Computed values

formula & case & method & remark & common logarithm of the reaction probability per surface collision from the gas phase at 300 °C, layer blocking not included \\
\hline
reaction Mo((CH3)3CN)2(N(CH3)2)2* → Mo((CH3)3CN)(N(CH3)2)2* + (CH3)3CN* on Mo(110) precovered with 9.1 NH per nm² & A = 1.75 nm² & harmonic transition-state theory on r2SCAN+rVV10//rev-vdW-DF2 & the same calculation in rev-vdW-DF2 missed its lab check on clean surfaces' barriers; the layer rearranges into a higher form than its reference, and a lower one may exist; may be too fast, as any rise to the separated fragments isn't counted & -11.1 \\